{"compound": "Co(0001) with adsorbed SiH3(NiPr2) and no other surface species or termination layer", "system": "coverage 1.19 per nm², intact", "method": "r2SCAN+rVV10", "remark": "at best metastable, as a reacted form is lower in r2SCAN+rVV10", "Bader charge on the adsorbate (net, positive for electron loss) [e]": 0.00, "change in surface work function due to the adsorbate [eV]": -0.68, "adsorbate spin magnetic moment from Hirshfeld partitioning (absolute value) [Bohr magnetons]": 0.02}
{"compound": "non-crystalline InGaZnO4 formed by cooling at 270 kelvin per picosecond", "system": "In atom (bonded to 6 O at 2.09 to 2.36 Å), defect-free, quenched sample 7", "method": "HSE06 on r2SCAN geometries", "remark": "such values missed their lab check, which had only other elements; a learned potential made the glass", "C_Q(¹¹⁵In) [MHz]": 115}
{"compound": "bare Ru(0001) against SiOCH (modelled by methylated amorphous SiO2 with 2.8 Si-CH3 and 1.4 OH per nm²)", "system": "initial uptake of tricarbonyl(trimethylenemethane)ruthenium after the inhibitor benzenethiol (100 Pa; a full layer wherever it stays), precursor at 10 Pa", "method": "transition-state theory on optB88-vdW//r2SCAN+rVV10 (no better than guessing on published processes)", "remark": "r2SCAN+rVV10 missed its lab check on sticking probabilities; first steps on ideal surfaces, not a film's selectivity; one patch of a glass that a learned potential made; the slab may have a lower form; this approach missed its lab check on selectivity; uptake on Ru(0001) is rough; uptake on SiOCH may be too low", "log10 of the uptake rate ratio of Ru(0001) to SiOCH at 150 °C": -0.1}
{"compound": "amorphous SiO2 with a methylated surface, used as a model of SiOCH, having 2.8 Si-CH3 and 1.4 OH per square nanometer", "system": "H2O adsorbed on a full inhibitor layer of bis(dimethylamino)dimethylsilane (bound by SiMe2(NMe2)2 + H* → SiC4H12N* + C2H7N; 0.7 per nm²), 1.45 nm² cell", "method": "rev-vdW-DF2//r2SCAN+rVV10", "remark": "r2SCAN+rVV10 missed its lab check on layers' densities and losses; one patch of a glass that a learned potential made; the slab may have a lower form", "molecular adsorption energy (negative if bound) [eV]": -0.28}
{"compound": "LaSi2", "space_group": "I41/amd, tetragonal", "system": "La_Si antisite paired with an Si interstitial, lowest such form found", "method": "RPBE + dilute-defect thermodynamics", "remark": "not checked against measurements", "E_f^eff (300 °C, stoichiometric) [eV]": 6.60, "effective formation energy at 300 °C with 0.2 at.% excess La [eV]": 5.16, "effective formation energy at 300 °C with 0.2 at.% excess Si [eV]": 7.37}
{"compound": "rupture by HF in an aqueous medium of the silicon-silicon bond in the SiH2(OH)-Si(SiH3)2GeH3 cluster used to model SiGe", "system": "3 further explicit waters, etchant at 1 mol/L, associative path", "method": "ωB97M-V/C-PCM//B3LYP-D4", "remark": "this method missed its lab check; the change with temperature is unreliable", "log10 of the Eyring rate constant per bond (s⁻¹) at 80 °C and 1 M etchant": 1.5}
{"compound": "β-Si3N4(0001) with 6.0 × 10¹⁴ Cl/cm² and 6.0 × 10¹⁴ NH/cm²", "system": "etch step (*N)2(*NH)SiCl + HCl(g) → (*N)2SiCl2···*NH2 (HCl adding across the Si-N back bond (to *NH)), 1.50 nm² cell", "method": "HSE06-D3(BJ)//r2SCAN+rVV10", "remark": "not checked against measurements", "energy of adsorption before reaction (negative = favourable) [eV]": -0.19, "product energy minus the sum of the isolated reactant energies [eV]": 1.72}
{"compound": "transfer of one CH3CH(CH2)CH3 ligand from adsorbed Al(CH3CH(CH2)CH3)2(Me-amd) to the Al/Ni-terminated NiAl(110) surface to leave adsorbed Al(CH3CH(CH2)CH3)(Me-amd)", "system": "Me-amd: N,N'-dimethylacetamidinate", "method": "harmonic transition-state theory on RPBE//rev-vdW-DF2", "remark": "the reactant is unbound in this method, so this means little", "decadic logarithm of the forward rate coefficient in s⁻¹ at 200 °C": 10.1, "decadic logarithm of the forward rate coefficient in s⁻¹ at 300 °C": 10.7, "decadic logarithm of the forward rate coefficient in s⁻¹ at 400 °C": 11.1}
{"compound": "HfO2", "space_group": "Pca21, orthorhombic", "system": "carbon replacing oxygen complexed with a hydrogen interstitial defect, charge -1, at a 4-fold site of O, C1 symmetry", "method": "RPBE at r2SCAN's lattice", "hydrogen–carbon bond distance in the defect center [Å]": 1.104}
{"compound": "Si-for-Al substitution at the Σ3 (112)[1-10] STGB of L1_2 Al3Sc", "system": "one solute atom per 1.64 nm²", "method": "r2SCAN", "remark": "not checked against measurements; the host has moments that may be an artifact; the cut leaves faces that lie above the crystal's plain ones", "Rice-Wang strengthening energy per solute atom (positive = strengthening, negative = embrittling), solute left at its as-cleaved site [eV]": -0.15, "ΔW_sep per unit area, no solute redistribution after cleavage [J/m^2]": -0.01, "energy to transfer the solute from a substitutional site in bulk Al3Sc to the free-surface site where cleavage leaves it [eV]": -0.81}
{"compound": "bare ruthenium(0001)", "system": "tetrakis(dimethylamido)hafnium adsorbed on a full inhibitor layer of trimethylamine (bound by NMe3 → C3H8N* + ½ H2; 3.2 per nm²), less one molecule per cell,, 1.57 nm² cell, gas at 10 Pa", "method": "transition-state theory on optB88-vdW//r2SCAN+rVV10", "remark": "not checked against measurements; with estimated vibrations", "lg θeq for molecular adsorption at 250 °C, with no reactions considered": -4.7}
{"compound": "Pca2_1 Hf0.5Zr0.5O2 (010) slab in vacuum (8 cation layers)", "system": "polar axis c, Hf and Zr in alternate planes, in-plane lattice relaxed, with areas as cut, bare", "method": "r2SCAN+rVV10", "remark": "not checked against measurements", "average cation Bader charge in cation layer 1 from the surface (averaged over both surfaces) [e]": 2.58, "average cation Bader charge in cation layer 2 from the surface (averaged over both surfaces) [e]": 2.66, "average cation Bader charge in cation layer 3 from the surface (averaged over both surfaces) [e]": 2.67, "average cation Bader charge in cation layer 4 from the surface (averaged over both surfaces) [e]": 2.67}
{"compound": "aqueous-phase oxidation of Ga(OH)2(H2O)-AsH2 (a model cluster for GaAs) with Br2 at the Ga-As bond", "system": "3 further explicit waters, etchant at 1 mol/L, multistep oxidation", "method": "ωB97M-V/C-PCM//B3LYP-D4", "remark": "this method missed its lab check; includes the metal's uptake of water; the metal may hold too few waters", "Gibbs free energy of the reactant complex relative to the separated reactants at 25 °C [kJ/mol]": -0.1, "Gibbs energy of the first intermediate relative to the separated reactants (with the bond whole and no new group other than water on the metal after the oxidant has split, 25 °C) [kJ/mol]": -110.1, "Gibbs energy of the second intermediate relative to the separated reactants (with the bond whole and no new group other than water on the metal after the oxidant has split, 25 °C) [kJ/mol]": -146.3, "Gibbs energy of the third transition state relative to the separated reactants (Ga-Br forms, Ga-As breaks and As-Br breaks, 25 °C) [kJ/mol]": -140.0, "ΔG of the product complex vs. separated reactants (25 °C) [kJ/mol]": -232.1}
{"compound": "CO(ads) layer on ScSi(010) (Sc/Si-term., c < a < b)", "system": "1.16 nm² cell", "method": "harmonic free energies on r2SCAN+rVV10//rev-vdW-DF2", "remark": "not checked against measurements; rough, and ignores reactions", "equilibrium surface coverage at 200 °C under 10 Pa of CO [per nm²]": 3.4, "equilibrium surface coverage at 300 °C under 10 Pa of CO [per nm²]": 3.4, "equilibrium surface coverage at 400 °C under 10 Pa of CO [per nm²]": 3.4}
{"compound": "reaction GeH2(CF3)(g) → GeH(CF3)(g) + H(g)", "method": "PBE0-D3(BJ)//ωB97X-D3(BJ)", "remark": "not checked against measurements", "bond dissociation energy at 0 K [eV]": 2.32}
{"compound": "diamond-cubic Ge", "space_group": "Fd-3m", "system": "Bi on Ge's site, charge +1, no free-carrier scattering, 1e20 defects/cm³, 300 K, relaxation-time approximation", "method": "PBEsol (partly with r2SCAN force constants) + T-matrix and Boltzmann transport", "remark": "the same calculation in r2SCAN missed its lab check on dopants that give free carriers; the host's gap nearly or wholly closes in this functional", "frequency at which the cumulative κL reaches 50% of its total [THz]": 0.94, "phonon mean-free-path threshold below which 50% of heat conduction occurs [nm]": 630}
{"compound": "electron-induced heterolytic cleavage AlCl2 → AlCl⁺ + Cl⁻ in the gas phase", "method": "PBE0-D3(BJ)//ωB97X-D3(BJ)", "remark": "not checked against measurements", "0 K thermochemical threshold energy [eV]": 8.72}
{"compound": "Pca2_1 ZrO2 (010) slab in vacuum (6 cation layers)", "system": "polar axis c, 2×1 cell, bare", "method": "LDA on r2SCAN+rVV10 geometries", "remark": "not checked against measurements", "surface energy σ (mean of both faces) [J/m^2]": 1.8, "ΔE_tot w.r.t. the bulk P21/c phase [meV per cation]": 554.1, "parent bulk phase energy with the monoclinic (P21/c) bulk set to zero [meV per cation]": 40.1, "absolute vacuum-level difference between the two surfaces [eV]": 0.00}
{"compound": "reaction AlH(Cp)* → Al(Cp)* + H* on Al/Ir-terminated IrAl(110)", "method": "optB88-vdW//rev-vdW-DF2", "remark": "the same calculation in rev-vdW-DF2 missed its lab check; DFT didn't follow the whole path", "Ea from the adsorbed reactant [eV]": 0.65}
{"compound": "amorphous In-Ga-Zn-O (In:Ga:Zn = 5:1:3)", "system": "In atom (bonded to 6 O; 3.01 Å from the defect) at an O vacancy holding one H (charge +1; as H on metal; the missing O was bonded to 3 In and 1 Zn; nearest metals Zn at 1.6 Å, In at 2.1 Å, In at 2.6 Å, Zn at 3.0 Å and In at 3.0 Å)", "method": "HSE06 on r2SCAN geometries", "remark": "such values missed their lab check, which had only other elements; a learned potential made the glass", "C_Q(¹¹⁵In) [MHz]": 199}
{"compound": "wurtzite Zn0.67Mg0.33O with Be on 8.33% of the cation sites", "system": "stress-free, one quasi-random Zn28Mg16Be4O48 cell", "method": "r2SCAN+rVV10", "volume per cation [Å³]": 22.46, "lattice constant ratio (c/a)": 1.590, "mean internal coordinate u": 0.3834}
{"compound": "an isolated pair of neutral K and Te atoms", "system": "lowest electronic state found, classical scattering by the repulsive part of the potential, by centre-of-mass energy", "method": "scalar-relativistic MP2", "remark": "not checked against measurements", "elastic momentum-transfer cross section Qm at 100 eV [Å²]": 4.92, "elastic momentum-transfer cross section Qm at 300 eV [Å²]": 2.89, "elastic momentum-transfer cross section Qm at 1000 eV [Å²]": 1.44, "elastic momentum-transfer cross section Qm at 3000 eV [Å²]": 0.707}
{"compound": "cleavage of the Al–O bond by HCl in water for the Al(OH)2(H2O)-OAl(OH)2(H2O) cluster model of Al2O3", "system": "3 further explicit waters, etchant at 1 mol/L, its parts already together, a path on which the metal first binds the new group", "method": "ωB97M-V/SMD//B3LYP-D4", "remark": "this method missed its lab check; the metal has fewer neighbors than in many solids, so may react far more easily than its film; the metal may hold too few waters; ωB97M-V's barriers on metals are below measured ones; forms with a further bridge, which can be much lower, were left out", "Gibbs free energy of activation ΔG‡ at 25 °C for the greatest climb from the reactants or any previously reached minimum [kJ/mol]": 62.0, "common logarithm of the transition-state theory (TST) rate per bond per second with 1 molar pre-associated etchant at 25 °C": 1.9}
{"compound": "reaction Ir(EtCp)(CO)2* → Ir(CO)2* + (EtCp)* on Ir(111)", "method": "harmonic transition-state theory on optB88-vdW//rev-vdW-DF2", "remark": "the same calculation in rev-vdW-DF2 missed its lab check on barriers", "decadic logarithm of the forward rate coefficient in s⁻¹ at 200 °C": 8.7, "decadic logarithm of the forward rate coefficient in s⁻¹ at 300 °C": 9.5, "decadic logarithm of the forward rate coefficient in s⁻¹ at 400 °C": 10.0, "log10 of the reverse rate coefficient in s⁻¹ per surface site at 300 °C, for unit coverages of the reacting species": 6.9, "log10 of the reaction probability per gas-surface collision at 300 °C": 0.0}